Computed values

Calculations on the (101) surface plane of Nb-W-Mn compound Nb5WMn4 (P4/mmm) (6.0 Å slab) with HSE06 (remark: doubtful: the cells may be in different spin or electronic states, so their differences needn't come from the stated change) yield an electron work function of 4.0 eV.
With r2SCAN, we obtain for the Y-Ru-Ni compound Y4Ru3Ni (I4/mmm) an electronic DOS in a window of about ±0.2 eV centered on the Fermi energy of 0.552 states/eV per atom.
With PBEsol, we obtain for Pd substituting for Co (site 4 of 7) in IrCo6 (P-6m2) (2.08% Pd) an electronic DOS in a window of about ±0.4 eV centered on the Fermi energy of 1.074 states/eV per atom, a spin polarization P close to the Fermi level of -29.35 %, a total magnetic moment per cell of 77.28 μB and a largest local spin magnetic moment μ_spin of 1.719 μB.
Calculations on the (010) surface plane of Ir-Al compound IrAl3 (Cmcm) (9.5 Å slab) with r2SCAN yield an electronic DOS in a window of about ±0.2 eV centered on the Fermi energy of 0.405 states/eV per atom.
Calculations on HfZrNbVN4 (P1) with r2SCAN yield a ρ of 8.864 g/cc, an avg. NN distance r_NN of 2.124 angstrom, an a-axis lattice constant of 5.396 angstrom, a b lattice parameter of 6.268 angstrom, a lattice parameter c of 6.359 angstrom and a Hf–neighbour distance averaged over the 6 closest atoms of 2.206 angstrom.
With r²SCAN+SOC, we obtain for a neutral zirconium vacancy (site 1 of 2) in zirconium niobium nitride (Zr4NbN5) (R-3m) (30-atom cell, chemical potentials of the pure elements) (remark: doubtful: it includes the strain energy of another functional's geometry) a formation energy of 2.5 eV.
With r²SCAN+D3(BJ), we obtain for Ga substituting for Al in CaScAu4Al2 (R-3m) (1 in 8) an electronic DOS in a window of about ±0.4 eV centered on the Fermi energy of 0.373 states/eV per atom.
Calculations on a neutral gallium vacancy (site 2 of 3) in Ba-Pt-Pd-Ga compound Ba2Pt3PdGa4 (C222) (30-atom simulation cell) with r²SCAN+SOC yield an electronic DOS in a window of about ±0.4 eV centered on the Fermi energy of 0.483 states/eV per atom.
Calculations on iron substituting for nickel in titanium nickel carbide (Ti4NiC2) (Cmcm) (substitution level 1/6) with HSE06 yield a substitutional energy of 1.7 eV.
Calculations on cadmium zinc sulfide (CdZn6S7) (C2) with r2SCAN yield a calculated largest energy gap near the Fermi level of 2.467 eV and a calculated E_gap (HOMO-LUMO) of 2.467 eV.
Calculations on a neutral tin vacancy (4-fold site) in Nb-Pt-Sn compound Nb4Pt5Sn5 (I-4) (28-atom simulation cell) with r2SCAN yield an average outward displacement of the defect's nearest neighbors of -0.039 angstrom and a largest host-atom relaxation distance of 0.087 angstrom.
Calculations on cadmium substituting for gold in Yb-Au compound YbAu4 (C2/m) (substitution level 1/24) with r2SCAN (remark: doubtful: two programs disagree under PBEsol) yield an electronic DOS in a window of about ±0.4 eV centered on the Fermi energy of 3.027 states/eV per atom.
Calculations on MnP-type PdSi (Pnma) with r2SCAN yield a formation energy per atom of -0.5 eV per atom. When it is measured, the formation enthalpy is -57.8 kJ/mol, or -0.3 eV/atom.
With HSE06, we obtain for antimony substituting for carbon in AcCN2F (P2_1/m) (substitution level 1/6) an a-axis lattice constant of 5.613 angstrom, a b lattice parameter of 4.157 angstrom, a lattice parameter c of 6.772 angstrom, an avg. dopant–NN distance (2 neighbors) of 1.894 angstrom and a change in cell volume per atom of 3.431 %.
With TASK, we obtain for the (110) surface plane of rubidium lead oxide (Rb2PbO3) (Pnma) (7.9 Å slab) a calculated smallest direct gap of 2.877 eV.
Calculations on tin substituting for bismuth in Cs-Bi compound Cs3Bi2 (C2/c) (x_Sn = 12.5%) with HSE12s+SOC yield an electronic DOS in a window of about ±0.4 eV centered on the Fermi energy of 0.544 states/eV per atom.